formula; system; theory; smallest interatomic distance between non-bonded adsorbate H and surface S atoms [Å]; largest change in ruthenium-carbon bond length on adsorption [Å]
Ru(EtCp)2 adsorbed on a free monolayer of WS2; coverage 0.72 per nm², intact; r2SCAN+rVV10; 2.69; 0.011